Calculated properties

Crystal  Theory  Length of the reacting W–F bond in the first reactant [Å]  Mayer bond order of the first reactant's reacting tungsten–fluorine bond  net charge on the W atom in reactant 1 by Hirshfeld partitioning [e]  Length of the reacting H–O bond in the second reactant [Å]  Mayer bond order of the second reactant's reacting hydrogen–oxygen bond
gas-phase conversion of W(CH3O)2F4 to W(CH3O)3F3 via protonolysis by CH3OH with release of HF  ωB97X-D3(BJ)  1.89  0.95  0.91  0.96  0.98